Simulation summary

We ran r²SCAN on Sn-119 Mossbauer data on NaPd$_{3}$Sn$_{2}$ (#183) and found that its isomer shift against CaSnO3 or SnO2 (Sn) is 1.71 mm/s, its quadrupole splitting (Sn) is 1.64 mm/s, its field gradient Vzz (Sn) is -19.8 ×10²¹ V/m² and its field gradient's asymmetry (Sn) is 0.00.
We ran r²SCAN on the 119Sn Mössbauer spectrum of Ca2Pd6Sn (C2/m) and found that its isomer shift against CaSnO3 or SnO2 (Sn) is 1.65 mm/s, its quadrupole splitting (Sn) is 1.27 mm/s, its field gradient Vzz (Sn) is -15.3 ×10²¹ V/m² and its field gradient's asymmetry (Sn) is 0.13.
When Sn-119 Mossbauer data on zirconium tin carbide MAX phase is calculated with r²SCAN, the isomer shift against CaSnO3 or SnO2 (Sn) is 2.07 mm/s, the quadrupole splitting (Sn) is 2.59 mm/s, the field gradient Vzz (Sn) is -31.2 ×10²¹ V/m² and the field gradient's asymmetry (Sn) is 0.00.
We ran r²SCAN on Sn-119 Mossbauer data on BaCu$_{2}$Sn (#166) and found that its isomer shift against CaSnO3 or SnO2 (Sn) is 1.53 mm/s, its quadrupole splitting (Sn) is -0.04 mm/s, its field gradient Vzz (Sn) is 0.50 ×10²¹ V/m² and its field gradient's asymmetry (Sn) is 0.00.
We ran r²SCAN on Sn-119 Mossbauer data on Mg$_{2}$CoSn$_{2}$ (#15) and found that its isomer shift against CaSnO3 or SnO2 (Sn) is 2.04 mm/s, its quadrupole splitting (Sn) is -1.94 mm/s, its field gradient Vzz (Sn) is 20.5 ×10²¹ V/m² and its field gradient's asymmetry (Sn) is 0.94.
We ran r2SCAN+rVV10 on the 119Sn Mössbauer spectrum of SrSn2P2 (R-3m) and found that its isomer shift against CaSnO3 or SnO2 (Sn) is 2.74 mm/s, its quadrupole splitting (Sn) is 0.65 mm/s, its field gradient Vzz (Sn) is -7.81 ×10²¹ V/m² and its field gradient's asymmetry (Sn) is 0.00.
When the 119Sn Mössbauer spectrum of Ni2CrSnO6 (R3) is calculated with r²SCAN, the isomer shift against CaSnO3 or SnO2 (Sn) is 0.28 mm/s, the quadrupole splitting (Sn) is -0.25 mm/s, the field gradient Vzz (Sn) is 3.04 ×10²¹ V/m² and the field gradient's asymmetry (Sn) is 0.00.
When the 119Sn nuclear gamma resonance (NGR) spectrum of rhombohedral lanthanum iron tin oxide (La₂FeSnO₆) (R-3) is calculated with r²SCAN, the isomer shift against CaSnO3 or SnO2 (Sn) is 0.17 mm/s, the quadrupole splitting (Sn) is -0.16 mm/s, the field gradient Vzz (Sn) is 1.96 ×10²¹ V/m² and the field gradient's asymmetry (Sn) is 0.02.
We ran r²SCAN on Sn-119 Mossbauer data on Pd$_{3}$Ag$_{2}$Sn (#65) and found that its isomer shift against CaSnO3 or SnO2 (Sn) is 1.69 mm/s, its quadrupole splitting (Sn) is -0.51 mm/s, its field gradient Vzz (Sn) is 5.85 ×10²¹ V/m² and its field gradient's asymmetry (Sn) is 0.59.
We ran r2SCAN+rVV10 on Sn-119 Mossbauer data on AuInSnSe$_{3}$ (#63) and found that its isomer shift against CaSnO3 or SnO2 (Sn) is 3.21 mm/s, its quadrupole splitting (Sn) is -1.42 mm/s, its field gradient Vzz (Sn) is 16.6 ×10²¹ V/m² and its field gradient's asymmetry (Sn) is 0.47.
When the 119Sn Mössbauer spectrum of Mn2Pd4AlSn (R-3m) is calculated with r²SCAN, the isomer shift against CaSnO3 or SnO2 (Sn) is 1.38 mm/s, the quadrupole splitting (Sn) is 0.05 mm/s, the field gradient Vzz (Sn) is -0.55 ×10²¹ V/m² and the field gradient's asymmetry (Sn) is 0.00.
We ran r²SCAN on the 119Sn Mössbauer spectrum of Pd5Ag2Sn (I4/mmm) and found that its isomer shift against CaSnO3 or SnO2 (Sn) is 1.58 mm/s, its quadrupole splitting (Sn) is 0.35 mm/s, its field gradient Vzz (Sn) is -4.20 ×10²¹ V/m² and its field gradient's asymmetry (Sn) is 0.00.
We ran r²SCAN on Sn-119 Mossbauer data on BaInSn (#194) and found that its isomer shift against CaSnO3 or SnO2 (Sn) is 2.04 mm/s, its quadrupole splitting (Sn) is 0.76 mm/s, its field gradient Vzz (Sn) is -9.15 ×10²¹ V/m² and its field gradient's asymmetry (Sn) is 0.00.
We ran r²SCAN on Sn-119 Mossbauer data on CaPd$_{2}$SnSb (#129) and found that its isomer shift against CaSnO3 or SnO2 (Sn) is 1.80 mm/s, its quadrupole splitting (Sn) is 0.83 mm/s, its field gradient Vzz (Sn) is -9.97 ×10²¹ V/m² and its field gradient's asymmetry (Sn) is 0.00.
When Sn-119 Mossbauer data on Na$_{2}$HfSnS$_{4}$ (#10) is calculated with r²SCAN, the isomer shift against CaSnO3 or SnO2 (Sn) is 3.88 mm/s, the quadrupole splitting (Sn) is -0.25 mm/s, the field gradient Vzz (Sn) is 3.03 ×10²¹ V/m² and the field gradient's asymmetry (Sn) is 0.18.
When the 119Sn Mössbauer spectrum of La2Rh4SnGe3 (P-4m2) is calculated with r²SCAN, the isomer shift against CaSnO3 or SnO2 (Sn) is 1.70 mm/s, the quadrupole splitting (Sn) is 1.18 mm/s, the field gradient Vzz (Sn) is -14.2 ×10²¹ V/m² and the field gradient's asymmetry (Sn) is 0.00.
We ran r2SCAN+rVV10 on Sn-119 Mossbauer data on Na$_{3}$PaSn$_{2}$Te$_{6}$ (#12) and found that its isomer shift against CaSnO3 or SnO2 (Sn) is 3.66 mm/s, its quadrupole splitting (Sn) is 0.10 mm/s, its field gradient Vzz (Sn) is -1.24 ×10²¹ V/m² and its field gradient's asymmetry (Sn) is 0.17.
When Sn-119 Mossbauer data on Sc$_{6}$SnP$_{2}$Se$_{3}$ (#12) is calculated with r²SCAN, the isomer shift against CaSnO3 or SnO2 (Sn) is 1.98 mm/s, the quadrupole splitting (Sn) is -0.57 mm/s, the field gradient Vzz (Sn) is 6.70 ×10²¹ V/m² and the field gradient's asymmetry (Sn) is 0.41.
When Sn-119 Mossbauer data on RbInSnCl$_{6}$ (#149) is calculated with r2SCAN+rVV10, the isomer shift against CaSnO3 or SnO2 (Sn) is 4.41 mm/s, the quadrupole splitting (Sn) is -0.20 mm/s, the field gradient Vzz (Sn) is 2.45 ×10²¹ V/m² and the field gradient's asymmetry (Sn) is 0.00.
When the 119Sn Mössbauer spectrum of BaSn2Sb2 (I4/mmm) is calculated with r2SCAN+rVV10, the isomer shift against CaSnO3 or SnO2 (Sn) is 2.46 mm/s, the quadrupole splitting (Sn) is 0.95 mm/s, the field gradient Vzz (Sn) is -11.5 ×10²¹ V/m² and the field gradient's asymmetry (Sn) is 0.00.
We ran r²SCAN on Sn-119 Mossbauer data on Y$_{3}$Ag$_{4}$Sn$_{2}$Si$_{2}$ (#71) and found that its isomer shift against CaSnO3 or SnO2 (Sn) is 1.70 mm/s, its quadrupole splitting (Sn) is -0.98 mm/s, its field gradient Vzz (Sn) is 11.0 ×10²¹ V/m² and its field gradient's asymmetry (Sn) is 0.70.
We ran r²SCAN on the 119Sn Mössbauer spectrum of Ni6GaSn (P4/mmm) and found that its isomer shift against CaSnO3 or SnO2 (Sn) is 1.41 mm/s, its quadrupole splitting (Sn) is -0.21 mm/s, its field gradient Vzz (Sn) is 2.51 ×10²¹ V/m² and its field gradient's asymmetry (Sn) is 0.00.
We ran r²SCAN on Sn-119 Mossbauer data on Y$_{3}$Rh$_{9}$Sn$_{3}$As$_{2}$ (#189) and found that its isomer shift against CaSnO3 or SnO2 (Sn) is 1.45 mm/s, its quadrupole splitting (Sn) is -0.02 mm/s, its field gradient Vzz (Sn) is 0.175 ×10²¹ V/m² and its field gradient's asymmetry (Sn) is 0.90.
We ran r²SCAN on the 119Sn Mössbauer spectrum of YbZnSn (P63mc) and found that its isomer shift against CaSnO3 or SnO2 (Sn) is 1.74 mm/s, its quadrupole splitting (Sn) is -0.23 mm/s, its field gradient Vzz (Sn) is 2.75 ×10²¹ V/m² and its field gradient's asymmetry (Sn) is 0.00.